Calculated properties

formula & case & method & remark & result \\
\hline
gas-phase reaction ZnMe2(NMe3) → ZnMe2 + NMe3 & - & CCSD(T)//PBE0-D3(BJ) & not checked against measurements & BDE_298 48.3 kJ mol⁻¹ \\
the gas-phase reaction As(nPr)3 → As(nPr)2 + nPr & - & r2SCAN-D4//PBE0-D3(BJ) & - & BDE_298 239.1 kJ mol⁻¹ \\
the gas-phase reaction Ni(C2Me2)(CO)3 → Ni(C2Me2)(CO)2 + CO & C2Me2: 2-butyne & CCSD(T)//PBE0-D3(BJ) & - & BDE_298 54.1 kJ mol⁻¹ \\
the gas-phase reaction SbMe2(iBu) → SbMe2 + iBu & - & PBE0-D3(BJ) & - & BDE_298 231.3 kJ mol⁻¹; ΔS$_{rxn}$ at 298 K and 1 bar 189 J/(mol K) \\
gas-phase reaction HfF(OMe)3 → HfF(OMe)2 + OMe & - & r2SCAN-D4//PBE0-D3(BJ) & not checked against measurements & BDE_298 466.8 kJ mol⁻¹ \\
gas-phase reaction Lu(NMe2)3 → Lu(NMe2)2 + NMe2 & - & r2SCAN-D4//PBE0-D3(BJ) & not checked against measurements & BDE_298 312.6 kJ mol⁻¹ \\
gas-phase reaction ReCp(CO)2(thf) → ReCp(CO)2 + THF & thf: tetrahydrofuran & ωB97M-V//PBE0-D3(BJ) & not checked against measurements & BDE_298 127.8 kJ mol⁻¹; Gibbs free energy change of the reaction at 298 K and 1 bar 77 kJ mol⁻¹; Gibbs free energy change of the reaction at 500 K and 1 bar 40 kJ mol⁻¹; Gibbs free energy change of the reaction at 700 K and 1 bar 3 kJ mol⁻¹ \\
gas-phase reaction TeMe(SiMe3) → TeMe + SiMe3 & - & ωB97M(2)//PBE0-D3(BJ) & spin-orbit coupling is treated only roughly & BDE_298 282.9 kJ mol⁻¹ \\
gas-phase reaction Hf(MeCp)(OEt)3 → Hf(MeCp)(OEt)2 + OEt & - & r2SCAN-D4//PBE0-D3(BJ) & not checked against measurements & BDE_298 444.6 kJ mol⁻¹ \\
gas-phase reaction SiH2(NHtBu)2 → SiH2(NHtBu) + NHtBu & - & r2SCAN-D4//PBE0-D3(BJ) & not checked against measurements & BDE_298 384.5 kJ mol⁻¹ \\
gas-phase reaction Al(acac)3 → Al(acac)2 + acac & acac: acetylacetonato & ωB97M(2)//PBE0-D3(BJ) & not checked against measurements; the program warned about an electronic state & BDE_298 466.7 kJ mol⁻¹ \\
gas-phase reaction ZnMe(CH2Ph) → ZnMe + CH2Ph & - & r2SCAN-D4//PBE0-D3(BJ) & the same calculation in ωB97M-V missed its lab check & BDE_298 230.5 kJ mol⁻¹ \\
gas-phase reaction GeH2(py) → GeH2 + pyridine & py: pyridine & r2SCAN-D4//PBE0-D3(BJ) & not checked against measurements & BDE_298 117.3 kJ mol⁻¹ \\
gas-phase reaction Mo(C6H6)2 → Mo(C6H6) + C6H6 & - & ωB97M-V//PBE0-D3(BJ) & not checked against measurements; unsure, as CCSD(T) disagrees & BDE_298 326.7 kJ mol⁻¹; Gibbs free energy change of the reaction at 298 K and 1 bar 273 kJ mol⁻¹; Gibbs free energy change of the reaction at 500 K and 1 bar 235 kJ mol⁻¹; Gibbs free energy change of the reaction at 700 K and 1 bar 199 kJ mol⁻¹ \\
gas-phase reaction RuBr3 → RuBr2 + Br & - & PBE0-D3(BJ) & not checked against measurements; spin-orbit coupling is treated only roughly & BDE_298 201.0 kJ mol⁻¹; ΔS$_{rxn}$ at 298 K and 1 bar 105 J/(mol K) \\
gas-phase reaction SeMe(NHMe) → SeMe + NHMe & - & PBE0-D3(BJ) & not checked against measurements & BDE_298 213.8 kJ mol⁻¹; ΔS$_{rxn}$ at 298 K and 1 bar 162 J/(mol K) \\
gas-phase reaction Be(OEt)2 → Be(OEt) + OEt & - & ωB97M(2)//PBE0-D3(BJ) & not checked against measurements & BDE_298 502.3 kJ mol⁻¹ \\
the gas-phase reaction SiPhF3 → SiF3 + Ph & - & CCSD(T)//PBE0-D3(BJ) & not checked against measurements & BDE_298 459.0 kJ mol⁻¹ \\
gas-phase reaction GeEt4 → GeEt3 + Et & - & r2SCAN-D4//PBE0-D3(BJ) & - & BDE_298 289.8 kJ mol⁻¹ \\
the gas-phase reaction Sr(dmap)2 → Sr(dmap) + dmap & dmap: 1-dimethylamino-2-propoxo & CCSD(T)//PBE0-D3(BJ) & not checked against measurements & BDE_298 452.9 kJ mol⁻¹ \\
gas-phase reaction Ru(C2Me2)(CO)4 → Ru(CO)4 + butyne & C2Me2: 2-butyne, butyne: 2-butyne & CCSD(T)//PBE0-D3(BJ) & - & BDE_298 111.4 kJ mol⁻¹ \\
gas-phase reaction AuCl(thf) → AuCl + THF & thf: tetrahydrofuran & CCSD(T)//PBE0-D3(BJ) & - & BDE_298 142.0 kJ mol⁻¹ \\
the gas-phase reaction TaCl4(OiPr) → TaCl4 + OiPr & - & ωB97M-V//PBE0-D3(BJ) & not checked against measurements & BDE_298 390.4 kJ mol⁻¹; Gibbs free energy change of the reaction at 298 K and 1 bar 336 kJ mol⁻¹; Gibbs free energy change of the reaction at 500 K and 1 bar 296 kJ mol⁻¹; Gibbs free energy change of the reaction at 700 K and 1 bar 257 kJ mol⁻¹ \\
gas-phase reaction PH2Cl → PH2 + Cl & - & ωB97M(2)//PBE0-D3(BJ) & - & BDE_298 326.3 kJ mol⁻¹ \\